{"compound": "slab model of the monoclinic HfO2 (-101) surface (P21/c, free-standing, 8 cation layers)", "system": "NH groups replacing surface oxygen one for one, 1 per 35 Å² on each face", "method": "r2SCAN+rVV10", "remark": "not checked against measurements; sensitive to the arrangement of H; the k-mesh can miss a band edge", "ionisation potential averaged over the two faces [eV]": 5.64, "E_vac − E_CBM averaged over both faces [eV]": 1.75, "calculated electronic band gap (counting any surface states) [eV]": 3.89}
{"compound": "substrate-free ZrO2 film 3 cation layers thick, cut parallel to the (210) plane of the antipolar Pbca crystal", "system": "indexing cell: 10.1 × 5.3 × 5.1 Å, adsorbates: none", "method": "HSE06 on r2SCAN+rVV10 geometries", "remark": "this method missed its lab check; it may have no barrier to the lower form; only metastable; the k-mesh can miss a band edge", "bulk-referenced ionization potential on the side with the higher vacuum level [eV]": 6.96, "ionization energy (IE) from the bulk VBM to the lower of the two faces' vacuum levels [eV]": 6.69}
{"compound": "free-standing Hf0.5Zr0.5O2 slab (parent phase: tetragonal P42/nmc, orientation: (112), cation layers: 8)", "system": "indexed with a = 3.6 Å, b = 3.6 Å, c = 5.2 Å, Hf and Zr on alternating planes, each surface with 3 × (2 F in place of one O) per 37 Å²", "method": "r2SCAN+rVV10", "remark": "not checked against measurements; the film left that phase as it relaxed, and what it became depends on the search; the k-mesh can miss a band edge", "ionisation potential averaged over the two faces [eV]": 9.79, "E_vac − E_CBM averaged over both faces [eV]": 4.96, "calculated electronic band gap (counting any surface states) [eV]": 4.84}